Simulation summary

OH-terminated amorphous SiO2 (4.1 OH nm⁻²), band of the Si-O stretch of O bonded to Hf and Si (mixed with the antisymmetric Hf-O stretch of O bonded to Hf and Si; Si-O stretch of OH bonded to Si; the lower in wavenumber of 2 such; one mode per cell) at the reacting site after the step O-H* + O-HfI3* → (O)2HfI2* + HI (earlier: HfI4 binds at O-H and loses I as HI), 1.5 nm² cell; r2SCAN+rVV10 (remark: one small patch, and a learned potential made the glass; the product may have lower forms); d_avg of the bonds involved in the stretching mode 1.616 angstrom; Cartesian harmonic force constant k coupling the two atoms along their bond 24.4 eV/Å²; band composition (share of the assigned motion) 51 %
amorphous In-Zn oxide (In:Zn = 1:2), O atom (neighbours Zn at 1.94 Å (which has 5 O), In at 2.10 Å (6 O), In at 2.14 Å (6 O), In at 2.28 Å (5 O)), defect-free, quenched sample 5, 1 eV broadening, energy scale calibrated to ZnO's measured peak; r2SCAN with half a core hole (remark: such values missed their lab check; a learned potential made the glass); onset energy of the oxygen K-edge NEXAFS spectrum at the 0.25 Mb level 531.61 eV; center of mass of the O K-edge XAS spectrum between 528 and 548 eV 538.73 eV; O K-edge XAS peak position (1st of 3 peaks) 533.5 eV; O K-edge XAS peak position (peak 2 of 3) 538.1 eV; oxygen K-edge NEXAFS peak position (3rd peak out of 3) 540.1 eV
reaction 2 [AlH(CH3)2]2(g) + 1/3 [CuI]3(g) → CuAl(s) + 2 Al(CH3)3(g) + Al(CH3)2I(g) + 2 H2(g); ωB97M-V with measured sublimation enthalpies and rev-vdW-DF2's formation energy of the solid (remark: this method missed its lab check); heat of reaction at 298 K (ΔH) 0.02 eV
gaseous CrCp(NH2), name: amido(cyclopentadienyl)chromium; ωB97M-V without VV10//ωB97X-D3(BJ); electric dipole moment 0.05 D
PtAl2 [Fm-3m], fluorite-type structure, under a constant hydrostatic pressure of 4 GPa, in tension along [100], other stresses relaxed, stress and strain counted from the hydrostatic state; r2SCAN (remark: past the first instability in r2SCAN); strain enthalpy at 25% tensile strain 243.1 meV/atom; strain enthalpy at 27.5% tensile strain 294.0 meV/atom; strain enthalpy at 30% tensile strain 349.8 meV/atom; strain enthalpy at 32.5% tensile strain 410.8 meV/atom; strain enthalpy at 35% tensile strain 477.0 meV/atom; strain enthalpy at 37.5% tensile strain 547.7 meV/atom
monoclinic HfO2 [P21/c], Pb incorporated on the Hf sublattice, with the pure elements as reservoirs; HSE06 (remark: a hybrid suits this metal reservoir poorly; not checked against measurements); formation energy for EF in the middle of the band gap 9.19 eV; thermodynamically stable charge state at EF = E_VBM + Eg/2 0.00 e; E_f(q = 0, EF = E_VBM) 9.19 eV; E_f(q = -2, EF = E_VBM) 15.61 eV
reaction Ti(CH3CH(CH3)O)2* → Ti(CH3CH(CH2)O)(CH3CH(CH3)O)* + H* on Si/Ti-terminated Ti5Si3(0001); harmonic transition-state theory on r2SCAN+rVV10//rev-vdW-DF2 (remark: the same calculation in rev-vdW-DF2 missed its lab check on barriers; run without spin, with rev-vdW-DF2's change with spin added; the program warned about an electronic state); log10 kf(200 °C) in s⁻¹ 8.2; log10 kf(300 °C) in s⁻¹ 8.9; log10 kf(400 °C) in s⁻¹ 9.4; log10(k_rev/s⁻¹) at 300 °C, per site at unit coverages -6.0
anatase (TiO2), N incorporated on the O sublattice, net spin 0 μB at charge +1 and 1 μB at charge 0, in a metastable form at charge +1; HISS (remark: one charge is never the lowest (negative U); a lower electronic state was found; the host also self-traps holes; such barriers missed their lab check, and real ones can be far lower); classical barrier for hole capture at charge state 0 (configuration-coordinate diagram) 0.00 eV; Eb (Marcus), hole capture, q = 0 0.00 eV
monoclinic ZrO2, Pt incorporated on the Zr sublattice, charge +1, spin 1/2, about C1 symmetry, nucleus: Pt with 6 O at 1.93 to 2.10 Å, part of the defect, 1.93 Å from the atom with the most spin; HSE06 (remark: transition-metal guests' couplings missed their lab check; much of the isotropic part may be the PAW potential's error; the orbital term is left out, and may be large); A_iso(¹⁹⁵Pt) -544 MHz
Mn substituting for Co at the coincidence interface of Si-terminated CoSi2(111) with N-terminated wurtzite AlN(000-1), one solute atom per 1.10 nm², matched at 9:13 surface cells, rotated by 13.9°, AlN strained by 0.7% and 0.7%; RPBE (remark: the same calculation in r2SCAN missed its lab check; an idealized interface, with no sites tried inside the AlN; the conductor would break within itself first); Rice-Wang change in work of separation per solute atom, solute on the CoSi2 fracture surface (negative if embrittling) 0.83 eV
β-Si3N4(0001) with NH2 and NH coverages of 6.0 and 6.0 nm⁻², band of the antisymmetric Si-C stretch of CH3 bonded to Si (mixed with the rock of CH3 bonded to Si; skeletal bend at Si bonded to two C, Cl and N; one mode per cell) at the reacting site after the step N-H* + SiMe3Cl → N-SiMe2Cl* + CH4, 1.5 nm² cell; r2SCAN+rVV10 (remark: the product may have lower forms); band composition (share of the assigned motion) 47 %
reaction cyclo[CH(SiH)CHCHCHCH]* → cyclo[CH(Si)CHCHCHCH]* + H* on Si-terminated Mo5Si3(110); harmonic transition-state theory on rev-vdW-DF2 (remark: this method missed its lab check on barriers); log10 kf(200 °C) in s⁻¹ 8.0; log10 kf(300 °C) in s⁻¹ 8.8; log10 kf(400 °C) in s⁻¹ 9.4; log10(k_rev/s⁻¹) at 300 °C, per site at unit coverages 6.8